{"compound": "monoclinic O2Zr", "space_group": "P21/c, monoclinic", "system": "Ca_{Zr}–V_{O} center, charge -1, spin 1/2, on the O site with 3 Zr at a mean 2.09 Å, about C1 symmetry, nucleus: Zr with 7 O at 2.06 to 2.27 Å, 3.4 Å from the atom with the most spin", "method": "r²SCAN on HSE06 geometries", "remark": "hardly checked against measurements for such a metal; much of the isotropic part may be the PAW potential's error; the isotropic part is numerically unsure by about 3 MHz; the orbital term is left out, and may be large; the isotropic part lacks core polarization; in a test radical the isotropic part was over 25% off the all-electron value", "isotropic hyperfine parameter a for zirconium-91 [MHz]": -8.31}